First-principles data

At the PW6B95-D3(BJ)//ωB97X-D3(BJ) level, the gas-phase protolysis Pt(CH3)2CpI + HI → Pt(CH3)CpI2 + CH4 (remark: the same calculation in ωB97M-V missed its lab check on transition metals' reaction enthalpies) shows a ΔHr(T = 298 K) of -106.8 kJ/mol.

At the r2SCAN level, interstitial H near the interfaces of the HfO₂/SiO₂/Si(001) structure (2.0 Å into the amorphous HfO2 from interface 3, the second interface of SiO2 with HfO2, bonded to 1 O at charge +1, bonded to 2 Hf at charge -1, Fermi level at the VBM of Si, against H2 molecules) (remark: one site in one model; not checked against measurements) shows a formation energy of the +1 charge state of 0.28 eV.

At the r2SCAN+rVV10 level, the band of the rock of CH3 bonded to C (mixed with the rock of CH2 bonded to C and O; the 3rd highest in wavenumber of 3 such; 3 modes per cell) at the reacting site after the step O-H* + Hf(OEt)4 → O-Hf(OEt)3* + EtOH on α-cristobalite SiO₂(101) surface with 4.9 single silanol groups per nm² (1.6 nm² cell) (remark: such values missed their lab check in r2SCAN+rVV10; the product may have lower forms) shows a lowest harmonic frequency in the band of 799 cm-1 and a ν̃_harm of the band's highest-wavenumber component of 812 cm-1.

According to r2SCAN ΔSCF on r2SCAN+rVV10 geometries, a Sn atom (in C6H18N3Sn; bonded to 3 N, and to Ni of the surface) of reacted Sn(NMe2)4 (split into C6H18N3Sn (on Ni and Si) and C2H6N (on Si)) on bare Pnma-NiSi(010) (shortest cell edge along b) (coverage 0.44 per nm²) (remark: its lab check passed, but had no case like this; the thin slab distorts; the surface is metastable, as it has a lower form; its calibration, in a metal, may not carry over; other products may be lower) has a binding energy of the Sn 3d5/2 photoemission line (zero at the Fermi level, calibrated using one measured line) of 486.14 eV.

According to rev-vdW-DF2, a lone P adatom on the bare (001) facet of tetragonal W₂N (isotypic with β-Mo₂N) (remark: the surface is metastable, as it has a lower form) has a dTS(ad–W), shortest, lowest-barrier hop of 2.20 Å, an elevation above the unadsorbed surface's outermost atom at the activated state of the easiest hop of 2.21 Å, a q_Bader at the saddle point of the easiest hop of -0.46 e and an absolute value of the Hirshfeld-projected spin moment on the adatom, easiest-hop TS of 0.00 μ_B.

At the r2SCAN with half a core hole level, an O atom (neighbours Ga at 1.81 Å (which has 4 O), Ga at 1.84 Å (4 O), Ga at 2.04 Å (3 O); 2.94 Å from the defect) at an O vacancy (charge 0; the missing O was bonded to 4 Ga; nearest metals Ga at 1.5 Å, Ga at 2.0 Å, Ga at 2.3 Å, Ga at 2.4 Å and Ga at 3.3 Å) in amorphous In-Ga oxide (In:Ga = 1:5) (remark: such values missed their lab check; a learned potential made the glass) shows a defect-induced shift of the same atom's O K-edge onset of -1.06 eV and a shift in the center of gravity of the O K-edge absorption relative to the same atom without the defect of -0.49 eV.

According to ωB97M-V//ωB97X-D3(BJ), gaseous MnCp(CO)(N2) (name: carbonyl(cyclopentadienyl)(dinitrogen)manganese) (remark: a ground state's spin is unsure) has a spin degeneracy of the electronic ground state of 3.

According to ωB97M-V/SMD//B3LYP-D4, the second TS for breaking the Si-Si bond of Si(SiH₃)F₂-SiH₃ (model cluster for silicon) by OH⁻ in water (no further explicit waters, etchant at 1 mol/L, associative path; at this point: Si-Si breaks) has a Wiberg bond index of the Si–Si bond to the leaving group of 0.15, an IAO partial charge of the central Si of 1.58 e and a charge of the departing Si atom in the intrinsic atomic orbital basis of -0.28 e.

According to r2SCAN-D4//ωB97X-D3(BJ), the gas-phase dissociative ionization e⁻ + MoCl3(NMe2) → MoCl3 + NMe2⁺ (rearranged) + 2 e⁻ (remark: not checked against measurements) has a 0 K thermochemical limit for the reaction of 8.85 eV.

At the optB88-vdW//rev-vdW-DF2 level, the reaction HI* → H* + I* on Si/Ti-terminated Ti5Si3(0001) (remark: the same calculation in rev-vdW-DF2 missed its lab check; the program warned about an electronic state; the saddle is mainly another motion than the bond's breaking) shows a barrier height from the adsorbed reactant to the transition state of 0.04 eV and a transition-state energy relative to the gas-phase reactant of -0.79 eV.

According to r2SCAN with semicore states, an O atom (bonded to 2 Ga and 1 Zn at 1.82 to 1.92 Å) in amorphous gallium-zinc oxide (1:1 Ga:Zn) (defect-free, quenched sample 3) (remark: such values missed their lab check; a learned potential made the glass) has a ¹⁷O quadrupolar coupling constant C_Q of 5.54 MHz.

According to LAK on r2SCAN geometries, an O atom (bonded to 1 In, 1 Ga and 1 Zn at 1.81 to 2.09 Å) in amorphous indium gallium zinc oxide with an atomic ratio of In:Ga:Zn = 2:1:3 (defect-free, quenched sample 6) (remark: such values missed their lab check; a learned potential made the glass) has a ¹⁷O quadrupolar coupling constant C_Q of 3.82 MHz.

At the r2SCAN+rVV10 level, the band of the Mo-O stretch of O bonded to C and three Mo (the higher in wavenumber of 2 such; one mode per cell) at the reacting site before the step OMe* → O* + CH3* (earlier: OMe is adsorbed alone) on bare Mo(110) (1.1 nm² cell) shows an average length of the stretching bonds of 2.132 Å, an interatomic force constant along the bond axis, from the Cartesian Hessian of 7.9 eV/Å² and a contribution of the assigned motion to the band of 79 %.

According to LAK ΔSCF on r2SCAN geometries, an O atom (of a hydroxyl; neighbours Ga at 1.87 Å (which has 4 O), Ga at 2.20 Å (5 O), Ga at 2.31 Å (5 O); H at 1.008 Å; 1.01 Å from the defect) at interstitial H (charge +1; as a hydroxyl; nearest metals Ga at 2.2 Å, Ga at 2.4 Å, Ga at 2.7 Å, Ga at 2.7 Å and Ga at 2.8 Å) in amorphous indium-gallium oxide (1:2 In:Ga) (remark: a learned potential made the glass; includes a lasting rearrangement of the glass; without the cell's charged background, about 0.2 eV higher per unit of positive charge) has an O 1s XPS binding energy shift vs. the mean over O atoms in the defect-free film of 1.14 eV.

According to r2SCAN, Ir_Ta in Ta₂AlC [P6₃/mmc] has an Ir site moment, m(Ir) of 0 μ_B, a trace of the relaxation volume tensor of -2.7 Å^3, a nearest Ir–C separation of 2.27 Å and a nearest Ir–Al separation of 2.63 Å.

According to DD-r2SCAN, Ca_Sn in rutile SnO₂ [P4₂/mnm] (net spin 3 μB at charge +1 and 2 μB at charge 0) (remark: the spin is unsure) has a generalized coordinate change ΔQ, charge states +1/0 of 3.08 amu^½ Å and a largest atom displacement on changing charge state, +1/0 of 0.16 Å.